formula & symmetry & theory & result \\
\hline
thenardite-type Cd$_{2}$SiO$_{4}$ & - & HSE06+D3 & calculated smallest direct gap 3.43 eV \\
orthorhombic FeSi$_{2}$ & Cmce, orthorhombic & r²SCANh & total magnetic moment per atom 0.00 μ_B/atom \\